AgCuIn10S16 in P-4m2 by r2SCAN meta-GGA => mean Ag Bader volume 22.7 Å³, mean Cu Bader volume 15.2 Å³, mean In Bader volume 16.0 Å³, mean S Bader volume 27.0 Å³
GaHfRhSc in #99 by r2SCAN meta-GGA => mean Sc Bader volume 11.2 Å³, mean Hf Bader volume 14.5 Å³, mean Rh Bader volume 23.4 Å³, mean Ga Bader volume 22.0 Å³
AuCaGa2Pd in #129 by r2SCAN meta-GGA => mean Ca Bader volume 14.0 Å³, mean Pd Bader volume 21.6 Å³, mean Au Bader volume 27.9 Å³, mean Ga Bader volume 16.5 Å³
PdPuS3Tl in #63 by r2SCAN meta-GGA => mean Tl Bader volume 28.4 Å³, mean Pd Bader volume 18.1 Å³, mean Pu Bader volume 18.4 Å³, mean S Bader volume 25.2 Å³
C6H12O in Pc by r2SCAN+rVV10 => mean C Bader volume 7.9 Å³, mean H Bader volume 6.3 Å³, mean O Bader volume 16.0 Å³
PbMgCr2O8 in P-3m1 by r2SCAN meta-GGA => mean Pb Bader volume 20.4 Å³, mean Mg Bader volume 4.7 Å³, mean Cr Bader volume 7.1 Å³, mean O Bader volume 16.4 Å³
HfPt2Ru in #123 by r2SCAN meta-GGA => mean Hf Bader volume 11.4 Å³, mean Ru Bader volume 15.5 Å³, mean Pt Bader volume 17.8 Å³
Cu6TiZn5 in #65 by r2SCAN meta-GGA => mean Ti Bader volume 10.1 Å³, mean Cu Bader volume 13.3 Å³, mean Zn Bader volume 12.5 Å³